{"compound": "amorphous Ga-Zn-O with Ga:Zn = 1:2", "system": "O atom (neighbours Zn at 1.89 Å (which has 4 O), Zn at 1.98 Å (4 O), Ga at 2.01 Å (4 O), Zn at 2.12 Å (4 O); 2.99 Å from the defect) at an O vacancy (charge +1; the missing O was bonded to 1 Ga and 3 Zn; nearest metals Ga at 2.0 Å, Zn at 2.1 Å, Zn at 2.3 Å, Zn at 2.4 Å and Zn at 3.5 Å)", "method": "HSE06 on r2SCAN geometries", "remark": "a learned potential made the glass; this form is never the stable one in HSE06", "local s spin magnetization inside the PAW sphere [electrons]": 0.007, "p-orbital spin population in the atom's PAW sphere [electrons]": 0.035}
{"compound": "GaN(0001), with OH on three in four of the top Ga atoms and H2O on the rest", "system": "aniline adsorbed, 1.05 nm² cell, gas at 10 Pa", "method": "transition-state theory on ωB97M-V//r2SCAN+rVV10", "remark": "not checked against measurements; the polar slab has an unscreened field; the slab has a lower form", "log10 θ_mol,eq (fractional, non-reactive) at 250 °C": -7.1}
{"compound": "low-density amorphous InGaZnO₄ (4.75 g/cm³)", "system": "O atom (neighbours Ga at 1.83 Å (which has 4 O), Zn at 2.00 Å (3 O), In at 2.09 Å (4 O); 2.55 Å from the defect) at interstitial H (charge 0; as H on metal; nearest metals In at 1.8 Å, Ga at 3.0 Å, Ga at 3.6 Å, Zn at 3.6 Å and Zn at 4.3 Å)", "method": "HSE06 on r2SCAN geometries", "remark": "a learned potential made the glass; the structure isn't a minimum in HSE06; this form is never the stable one in HSE06", "isotropic ¹⁷O hyperfine constant a_iso [MHz]": -31.0, "¹⁷O HFC tensor principal value of least magnitude [MHz]": 5.0, "intermediate-magnitude principal value of the ¹⁷O hyperfine tensor [MHz]": 6.0, "¹⁷O hyperfine principal value (largest in magnitude) [MHz]": -103}
{"compound": "C", "space_group": "Fd-3m", "system": "Ti on C's site, neutral, 1e20 defects/cm³", "method": "r2SCAN + T-matrix and Boltzmann transport", "remark": "this method missed its lab check", "average phonon-defect scattering rate at 4 THz [ns⁻¹]": 0.97, "average phonon-defect scattering rate at 6 THz [ns⁻¹]": 18, "average phonon-defect scattering rate at 8 THz [ns⁻¹]": 100, "average phonon-defect scattering rate at 12 THz [ns⁻¹]": 160, "average phonon-defect scattering rate at 16 THz [ns⁻¹]": 150, "average phonon-defect scattering rate at 24 THz [ns⁻¹]": 140}